At the harmonic transition-state theory on RPBE//rev-vdW-DF2 level, the reaction Ni(iPr-dad)2* → Ni(iPr-dad)* + iPr-dad* on Si-terminated NiSi2(111) (iPr-dad: 1,4-diisopropyl-1,4-diazabutadiene) (remark: the path may rise further; only an estimate, as no saddle converged) shows a log10 of the reverse rate constant in s⁻¹ at 300 °C, per site at unit coverages of -15.6 and a common logarithm of the reaction probability per molecule striking the surface from the gas at 300 °C of -19.1.
At the PBE0-D3(BJ) on r²SCAN+rVV10 geometries level, one Cl2 molecule in SiO₂ (amorphous) (at one cell's bottleneck, in a ring of 9 Si and 9 O atoms, centred 2.17 Å from the nearest atom of the undisturbed glass, closest contact Cl to O 2.71 Å) (remark: not checked against measurements; a learned potential made the glass) shows a permeation barrier (highest point on the lowest-barrier path through the glass, relative to the free gas) of 1.26 eV and an energy barrier for diffusion along the easiest path through the glass (highest point minus lowest-energy site) of 1.86 eV.
According to transition-state theory on HSE06-D3(BJ)//r²SCAN+rVV10, the reaction O-H* + HfCl4 → O-HfCl3* + HCl on native oxide of molybdenum, modeled as amorphous MoO₃ with 4.1 OH per nm² (1.46 nm² cell, gas at 10 Pa) (remark: r2SCAN+rVV10 missed its lab check on sticking probabilities; one patch of a glass that a learned potential made) has an Arrhenius activation energy of the reaction from the adsorbed state at 250 °C of 0.46 eV, a log10 k_fwd (k_fwd in s⁻¹, adsorbed reactant) at 250 °C of 8.2, a common logarithm of the rate coefficient for the reverse process (per second) at 250 °C of 11.4 and a base-10 logarithm of the reactive sticking coefficient, 250 °C of -0.4.
At the PBE0-D3(BJ)/SMD//B3LYP-D4 level, the aqueous cleavage of the Si-O bond of Si(CH3)3-OSi(OH)3 (a cluster model of a silylated oxide or low-k film) by HO2⁻ (keeping its O-O bond) (3 further explicit waters, etchant at 1 mol/L, associative path) (remark: this method missed its lab check) shows a ΔG(separated reactants → reactant complex) at 25 °C of -18.8 kJ/mol, a free energy of the adduct intermediate relative to the isolated reactants at 25 °C of 59.9 kJ/mol, a free energy of the second transition state (Si–O bond breaking) relative to the isolated reactants at 25 °C of 68.4 kJ/mol and a Gibbs energy ΔG of the post-reactive complex relative to the reactants at infinite separation (25 °C) of 3.0 kJ/mol.
At the harmonic transition-state theory on r²SCAN+rVV10//rev-vdW-DF2 level, H₂O(a) → OH(a) + H(a) on CoSi(100)-Co/Si (remark: the same calculation in rev-vdW-DF2 missed its lab check on barriers; the slab's lower magnetic state isn't used) shows a log10 k_fwd (s⁻¹) at 200 °C of 3.8, a log10 k_fwd (s⁻¹) at 300 °C of 5.2, a log10 k_fwd (s⁻¹) at 400 °C of 6.3 and a common logarithm of the reaction probability per molecule striking the surface from the gas at 300 °C of -3.3.
At the scalar-relativistic ωB97M-V level, the isolated neutral Rb–Te diatomic system (lowest electronic state found, head-on collision, by centre-of-mass energy) (remark: not checked against measurements) shows a r_min at 1000 eV of 0.695 angstrom and a r_min at 3000 eV of 0.4875 angstrom.
At the one-shot HSE06 on r²SCAN+rVV10 orbitals and geometries level, a free-standing (1̄01) slab of monoclinic (P21/c) HfO₂ with 6 cation layers (bare) (remark: this method missed its lab check; the k-mesh can miss a band edge) shows an ionization energy from the bulk VBM averaged over both surfaces of 7.55 eV.
According to r2SCAN, P on Si's site next to interstitial H in HfSiO4 (I41/amd) (charge 0, Cs symmetry) has a P-H bond distance at the defect site of 1.386 angstrom and a total spin magnetic moment of 0 μB.